DFT results

[r2SCAN] Ru2La3B2N3 [I4/mmm, #139]: Drude plasma frequency = 4.14 eV, root-mean-square Fermi velocity = 5.33 ×10⁵ m/s, ρλ = 16.3 ×10⁻¹⁶ Ω m², minimum plasma frequency = 1.19 eV, maximum plasma frequency = 5.00 eV, ρλ product along the best axis = 11.2 ×10⁻¹⁶ Ω m²
[r2SCAN] Ta-Au compound TaAu3 [Pmmn, #59]: Drude plasma frequency = 3.27 eV, root-mean-square Fermi velocity = 4.71 ×10⁵ m/s, ρλ = 22.8 ×10⁻¹⁶ Ω m², minimum plasma frequency = 2.66 eV, maximum plasma frequency = 3.92 eV, ρλ product along the best axis = 17.3 ×10⁻¹⁶ Ω m²
[r2SCAN] Mg8PtCu2 [C2/m]: Drude plasma frequency = 6.06 eV, root-mean-square Fermi velocity = 8.85 ×10⁵ m/s, ρλ = 12.5 ×10⁻¹⁶ Ω m², minimum plasma frequency = 5.33 eV, maximum plasma frequency = 6.43 eV, ρλ product along the best axis = 11.3 ×10⁻¹⁶ Ω m²
[r2SCAN] barium platinum tin antimonide (Ba2Pt4SnSb3) [P-4m2, #115]: Drude plasma frequency = 4.19 eV, root-mean-square Fermi velocity = 5.75 ×10⁵ m/s, ρλ = 17.1 ×10⁻¹⁶ Ω m², minimum plasma frequency = 2.57 eV, maximum plasma frequency = 4.80 eV, ρλ product along the best axis = 13.4 ×10⁻¹⁶ Ω m²
[r2SCAN] bismuth magnesium iridium oxide (BiMg2IrO8) [Cmmm, #65]: Drude plasma frequency = 0.91 eV, root-mean-square Fermi velocity = 1.54 ×10⁵ m/s, ρλ = 97.0 ×10⁻¹⁶ Ω m², minimum plasma frequency = 0.73 eV, maximum plasma frequency = 0.99 eV, ρλ product along the best axis = 80.9 ×10⁻¹⁶ Ω m²
[r2SCAN] SrCu2In5 [Immm]: Drude plasma frequency = 4.94 eV, root-mean-square Fermi velocity = 8.83 ×10⁵ m/s, ρλ = 18.5 ×10⁻¹⁶ Ω m², minimum plasma frequency = 4.27 eV, maximum plasma frequency = 5.81 eV, ρλ product along the best axis = 13.8 ×10⁻¹⁶ Ω m²
[r2SCAN] Sr-Zn-In compound Sr3Zn3In2 [Cmcm, #63]: Drude plasma frequency = 3.05 eV, root-mean-square Fermi velocity = 4.27 ×10⁵ m/s, ρλ = 24.6 ×10⁻¹⁶ Ω m², minimum plasma frequency = 2.26 eV, maximum plasma frequency = 4.04 eV, ρλ product along the best axis = 13.5 ×10⁻¹⁶ Ω m²
[r2SCAN] lanthanum iridium palladium germanide (La2IrPd3Ge4) [P4mm, #99]: Drude plasma frequency = 4.07 eV, root-mean-square Fermi velocity = 4.79 ×10⁵ m/s, ρλ = 15.2 ×10⁻¹⁶ Ω m², minimum plasma frequency = 2.21 eV, maximum plasma frequency = 4.73 eV, ρλ product along the best axis = 11.4 ×10⁻¹⁶ Ω m²
[r2SCAN] Bi2Hf4AsP [P-3m1, #164]: Drude plasma frequency = 2.35 eV, root-mean-square Fermi velocity = 4.08 ×10⁵ m/s, ρλ = 42.1 ×10⁻¹⁶ Ω m², minimum plasma frequency = 2.04 eV, maximum plasma frequency = 2.49 eV, ρλ product along the best axis = 36.9 ×10⁻¹⁶ Ω m²
[r2SCAN] titanium silicide (Ti5Si3) [P6_3/mcm, #193]: Drude plasma frequency = 2.58 eV, root-mean-square Fermi velocity = 2.88 ×10⁵ m/s, ρλ = 21.8 ×10⁻¹⁶ Ω m², minimum plasma frequency = 2.26 eV, maximum plasma frequency = 3.13 eV, ρλ product along the best axis = 16.0 ×10⁻¹⁶ Ω m²
[r2SCAN] iron chromium germanide (Fe2CrGe) [F-43m, #216]: Drude plasma frequency = 2.39 eV, root-mean-square Fermi velocity = 3.03 ×10⁵ m/s, ρλ = 29.3 ×10⁻¹⁶ Ω m², transport spin polarisation = 98 %
[r2SCAN] Ta-W-Mo compound TaW4Mo5 [P4/mmm, #123]: Drude plasma frequency = 6.57 eV, root-mean-square Fermi velocity = 7.62 ×10⁵ m/s, ρλ = 9.13 ×10⁻¹⁶ Ω m², minimum plasma frequency = 6.19 eV, maximum plasma frequency = 6.75 eV, ρλ product along the best axis = 8.78 ×10⁻¹⁶ Ω m²
[r2SCAN] lanthanum gold silicide (La2Au3Si3) [Pmmn, #59]: Drude plasma frequency = 3.17 eV, root-mean-square Fermi velocity = 4.55 ×10⁵ m/s, ρλ = 25.0 ×10⁻¹⁶ Ω m², minimum plasma frequency = 2.48 eV, maximum plasma frequency = 3.50 eV, ρλ product along the best axis = 19.6 ×10⁻¹⁶ Ω m²
[r2SCAN] Ni-Cu-Zn compound NiCuZn [I4mm, #107]: Drude plasma frequency = 6.45 eV, root-mean-square Fermi velocity = 7.34 ×10⁵ m/s, ρλ = 9.00 ×10⁻¹⁶ Ω m², minimum plasma frequency = 6.12 eV, maximum plasma frequency = 7.07 eV, ρλ product along the best axis = 8.32 ×10⁻¹⁶ Ω m²
[r2SCAN] Ta-Fe-Co compound Ta2FeCo3 [R-3m, #166]: Drude plasma frequency = 3.11 eV, root-mean-square Fermi velocity = 2.35 ×10⁵ m/s, ρλ = 13.9 ×10⁻¹⁶ Ω m², minimum plasma frequency = 3.06 eV, maximum plasma frequency = 3.20 eV, ρλ product along the best axis = 13.2 ×10⁻¹⁶ Ω m²
[r2SCAN] sodium chromium uranium selenide (Na3Cr2USe6) [C2/m, #12]: Drude plasma frequency = 0.41 eV, root-mean-square Fermi velocity = 1.42 ×10⁵ m/s, ρλ = 447 ×10⁻¹⁶ Ω m², minimum plasma frequency = 0.33 eV, maximum plasma frequency = 0.45 eV, ρλ product along the best axis = 407 ×10⁻¹⁶ Ω m²